Simulation summary

HSE06 hybrid DFT run on Na₂PbGeTe₃Se (Cm, No. 8) (remark: doubtful: it includes the strain energy of another functional's geometry) finished: excess enthalpy over a mechanical mixture of Cm Na₂PbGeSe₄ and Cm Na₂PbGeTe₄ = -8.467 meV/atom
DFT-LDA run on Na₂PbGeTe₂Se₂ (Fmm2, No. 42) finished: excess enthalpy over a mechanical mixture of Cm Na₂PbGeSe₄ and Cm Na₂PbGeTe₄ = 4.620 meV/atom